DFT results

| Compound | Symmetry | System | Theory | Remark | Principal ²⁹Si hyperfine value (smallest in size) [MHz] | Principal ²⁹Si hyperfine value (middle in size) [MHz] | Principal ²⁹Si hyperfine value (largest in size) [MHz] |
|---|---|---|---|---|---|---|---|
| diamond cubic silicon | #227 | C–Ge complex (C_i–Ge_Si), charge -1, spin 1/2, about Cs symmetry, nucleus: Si with 1 C at 1.80 Å and 3 Si at 2.32 to 2.44 Å, 2.72 Å from the atom with the most spin | HSE06 hybrid DFT | the isotropic part lacks core polarization | -47.7 | -48.0 | -50.2 |